Computed values

When the reaction O-[C3H9Si]* + Ru(EtCp)2 → O-Ru(EtCp)* + [C3H9Si]EtCp (Ru(EtCp)2 = bis(ethylcyclopentadienyl)ruthenium) at a full inhibitor layer of (dimethylamino)trimethylsilane (bound by SiMe3(NMe2) + H* → SiC3H9* + C2H7N; 3.4 per nm²) on a-TiO2 slab with 4.1 surface OH per nm² (1.46 nm² cell) is calculated with ωB97M-V//r²SCAN+rVV10 (remark: not checked against measurements; one patch of a glass that a learned potential made), the E(adsorbed products) − E(separated reactants) is 2.65 eV and the overall energy change of reaction from isolated reactants to isolated products is 3.76 eV.

When the reaction Mo((CH3)3CN)2(N(CH3)2)* → Mo((CH3)3CN)(N(CH3)2)* + (CH3)3CN* on Si-terminated Mo3Si(110) is calculated with RPBE//rev-vdW-DF2 (remark: this method puts whole depositions too far uphill), the reaction energy at infinite separation of the adsorbed species is -0.49 eV.

We ran r²SCAN+rVV10 on the reaction [C6H4N3]* + MoO2Cl2 → Cl* + [C6H4N3]MoO2Cl at a full inhibitor layer of benzotriazole (bound by benzotriazole + OH* → C6H4N3* + H2O; 3.6 per nm²) on a-Al2O3 slab with 7.2 surface OH per nm² (1.11 nm² cell) (remark: not checked against measurements; one patch of a glass that a learned potential made; the slab has a lower form) and found that its E(adsorbed products) − E(separated reactants) is -0.15 eV and its overall energy change of reaction from isolated reactants to isolated products is 0.87 eV.

When the elementary step C2H5* + * → C2H4* + H* on Ru(0001) is calculated with r²SCAN+rVV10//rev-vdW-DF2 (remark: not checked against measurements), the reaction energy at infinite separation of the adsorbed species is -0.55 eV.

We ran optB88-vdW//rev-vdW-DF2 on the reaction Ni(tmeda)(C2H5)Cl* → Ni(tmeda)Cl* + C2H5* on Al/Ni-terminated NiAl(110) (tmeda: tetramethylethylenediamine) (remark: this method puts whole depositions too far uphill) and found that its reaction energy at infinite separation of the adsorbed species is -0.78 eV.

When the reaction [C5H7O2]* + Ru(tmm)(CO)3 → [C5H7O2]Ru(tmm)(CO)2* + CO (Ru(tmm)(CO)3 = tricarbonyl(trimethylenemethane)ruthenium) at a full inhibitor layer of acetylacetone (enol) (bound by Hacac + OH* → C5H7O2* + H2O; 3.0 per nm²), less one molecule per cell, on hydroxylated m-ZrO2(-111) surface (4.5 bridging OH/nm²) (1.33 nm² cell) is calculated with ωB97M-V//r²SCAN+rVV10 (remark: not checked against measurements; the reference layer relaxed to a lower form), the E(adsorbed products) − E(separated reactants) is 1.06 eV and the overall energy change of reaction from isolated reactants to isolated products is 0.86 eV.

We ran optB88-vdW//rev-vdW-DF2 on Co(CH2CHCH2)(CO)(ads) → Co(CO)(ads) + CH2CHCH2(ads) on Co(0001) (remark: this method puts whole depositions too far uphill) and found that its reaction energy at infinite separation of the adsorbed species is 0.06 eV.

When dissociation of H from adsorbed SiH3OC(CH3)(CHC(CH3)(O)), leaving SiH2OC(CH3)(CHC(CH3)(O))* with H* also adsorbed, on the Ni/Si-terminated (111) facet of NiSi is calculated with r²SCAN+rVV10//rev-vdW-DF2 (remark: not checked against measurements; a lower, chelated state may have been missed), the reaction energy at infinite separation of the adsorbed species is -1.50 eV.